Calculated properties

## chalcopyrite MgSiP$_2$, substitutional Pd on the Si site, site fraction 1/16
HSE06 results
lattice parameter a: 5.741 Å
c-axis lattice parameter: 10.12 Å
mean dopant-site bond length (CN = 4): 2.324 Å
lattice volume change on a per-atom basis: 0.203 %

## CoS2Cl2 (space group C2/m)
r2SCAN results
lattice parameter a: 5.873 Å
cell parameter along the b axis: 10.13 Å
c-axis lattice parameter: 7.434 Å